r2SCAN meta-GGA predicts that MoPd9Zn2 (P4/mmm) has an intensity reflection coefficient at 450 nm of 63 %, an intensity reflection coefficient at 550 nm of 65 %, an intensity reflection coefficient at 633 nm of 67 % and an intensity reflection coefficient at 650 nm of 68 %.
r2SCAN meta-GGA gives Ca3Ni3Al (Cmcm) an intensity reflection coefficient at 450 nm of 53 %, an intensity reflection coefficient at 550 nm of 52 %, an intensity reflection coefficient at 633 nm of 55 % and an intensity reflection coefficient at 650 nm of 56 %.